Calculated properties

cubic ordered TiGa<sub>0.5</sub>Al<sub>0.5</sub> (space group Fm-3m, no. 225), using the Sc<sub>2</sub>GaAl cell parameters / DFT-PBEsol / density of electronic states g(E) within roughly 0.2 eV on either side of the Fermi level: 1.443 states/eV per atom / Fermi-surface average of v<sub>F</sub>: 2.365 10⁵ m/s / spin polarization near the Fermi level: 10.15 % / largest local magnetic moment (spin contribution): 0.378 Bohr magnetons